Simulation summary

La2Pt4GeSi3 (space group P-4m2) by r2SCAN => La 5d contribution to N(EF) in states per eV per La atom 0.69, La 4f contribution to N(EF) in states per eV per La atom 0.090, Pt 5d contribution to N(EF) in states per eV per Pt atom 0.31, Ge 4s contribution to N(EF) in states per eV per Ge atom 0.034, Ge 4p contribution to N(EF) in states per eV per Ge atom 0.23, Si 3p contribution to N(EF) in states per eV per Si atom 0.41
monoclinic Ce2UNpN6 (space group P21/c) by r2SCAN => N 2p contribution to N(EF) in states per eV per N atom 0.007
NiAl12 (space group Im-3) by r2SCAN => Ni 3d contribution to N(EF) in states per eV per Ni atom 0.66, Al 3p contribution to N(EF) in states per eV per Al atom 0.26
tetragonal YbPt2Si2 (space group I4/mmm) by r2SCAN => Yb 5d contribution to N(EF) in states per eV per Yb atom 0.59, Yb 4f contribution to N(EF) in states per eV per Yb atom 1.15, Pt 5d contribution to N(EF) in states per eV per Pt atom 0.52, Si 3p contribution to N(EF) in states per eV per Si atom 0.42
cubic ScRh3C (space group Pm-3m) by r2SCAN => Sc 3d contribution to N(EF) in states per eV per Sc atom 0.004, Rh 4d contribution to N(EF) in states per eV per Rh atom 0.13, C 2p contribution to N(EF) in states per eV per C atom 0.015
Y2Zr4In3N3 (space group C2/c) by r2SCAN => Y 4d contribution to N(EF) in states per eV per Y atom 0.38, Zr 4d contribution to N(EF) in states per eV per Zr atom 0.47, In 5s contribution to N(EF) in states per eV per In atom 0.034, In 5p contribution to N(EF) in states per eV per In atom 0.17, N 2p contribution to N(EF) in states per eV per N atom 0.050
rhombohedral Ni2IrPt2 (space group R-3m) by r2SCAN => Ni 3d contribution to N(EF) in states per eV per Ni atom 1.72, Ir 5d contribution to N(EF) in states per eV per Ir atom 0.70, Pt 5d contribution to N(EF) in states per eV per Pt atom 0.97
orthorhombic Mg5ZnGa6 (space group Immm) by r2SCAN => Zn 3d contribution to N(EF) in states per eV per Zn atom 0.011, Ga 4s contribution to N(EF) in states per eV per Ga atom 0.092, Ga 4p contribution to N(EF) in states per eV per Ga atom 0.41
Cs3SrAs2O6 (space group P-3m1) by r2SCAN => Sr 4d contribution to N(EF) in states per eV per Sr atom 0.22, As 4s contribution to N(EF) in states per eV per As atom 0.30, As 4p contribution to N(EF) in states per eV per As atom 0.47, O 2p contribution to N(EF) in states per eV per O atom 0.43
trigonal Sc3PdPt2 (space group P-3m1) by r2SCAN => Sc 3d contribution to N(EF) in states per eV per Sc atom 0.55, Pd 4d contribution to N(EF) in states per eV per Pd atom 0.24, Pt 5d contribution to N(EF) in states per eV per Pt atom 0.21
CaAu (space group Pnma) by r2SCAN => Ca 3d contribution to N(EF) in states per eV per Ca atom 0.42, Au 5d contribution to N(EF) in states per eV per Au atom 0.035
orthorhombic Ba2Ag3Zn2 (space group Cmcm) by r2SCAN => Ba 5d contribution to N(EF) in states per eV per Ba atom 0.86, Ag 4d contribution to N(EF) in states per eV per Ag atom 0.029, Zn 3d contribution to N(EF) in states per eV per Zn atom 0.005